Calculated properties

At the r2SCAN level, Zn$_2$SnO$_4$ (P$_{4122}$) doped with Mo on 3.12% of the Zn sites (7.7×10²⁰ cm⁻³) (neutral dopants in a periodic supercell, site with 6 O neighbours, lattice fixed at the undoped host's r2SCAN values) (remark: the same calculation in HSE06 missed its lab check) shows a SOC-induced change in the optical effective mass (undoped host, rigid-band approximation, same electron concentration) of 0.0 %.